(111) face of silicon with every top atom singly terminated by hydrogen and a subsequent HF loading of 1.7 nm⁻², recoil ejection of SiHF2 from the surface, T = 0 K, supercell area 1.15 nm², one trajectory following a 4.473 eV outward normal recoil of the whole SiHF<sub>2</sub> species, with its Si atom 0.65 Å deeper than the topmost atom and 1 Si–Si bond to the surface | r2SCAN molecular dynamics | atomic-sphere magnetic moment of the SiHF<sub>2</sub> group at t = 14.8 fs: 0.00 Bohr magnetons | atomic-sphere magnetic moment of the SiHF<sub>2</sub> group at t = 31.3 fs: 0.00 Bohr magnetons | atomic-sphere magnetic moment of the SiHF<sub>2</sub> group at t = 50.8 fs: 0.00 Bohr magnetons | atomic-sphere magnetic moment of the SiHF<sub>2</sub> group at t = 77.8 fs: 0.00 Bohr magnetons | atomic-sphere magnetic moment of the SiHF<sub>2</sub> group at t = 115.3 fs: 0.36 Bohr magnetons